Cd4SSe2Te(100) slab in I-42m, slab thickness = 15.3 Å by DFT-PBEsol (remark: doubtful: the cell's symmetry or starting geometry may have kept it from a lower structure) → electron affinity 4.46 eV
Nb3ReSe8 in Cm, atomically thin sheet, 1L nanosheet by HSE06+D3(BJ) → electron affinity 5.16 eV
Cs2F6FeRb(110) slab in Fm-3m, slab thickness = 9.7 Å by DFT (r2SCAN) → electron affinity 3.51 eV
Br4Cl2ReTl2(110) slab in C2/m, slab thickness = 5.7 Å by DFT (r2SCAN) (remark: not the ground state) → electron affinity 4.58 eV
Rb2MnHgCl6 in R-3, (11-20) surface, 10.9 Å film by HSE12s (remark: not the ground state) → electron affinity 3.82 eV
zinc tetracyanoborate, C_N⁰ (site 2 of 2) in a sheet, 19-atom host supercell by DFT-PBEsol (remark: doubtful) → electron affinity 9.05 eV
ordered Hf0.6Ti0.4S2, Se_S (site 3 of 5) in a sheet, 1 of 20 replaced by hybrid DFT (HSE06) → electron affinity 5.31 eV
GeSSe3Zr in Cmc21, atomically thin sheet, 2-layer stack by r2SCAN+D3(BJ) → electron affinity 4.11 eV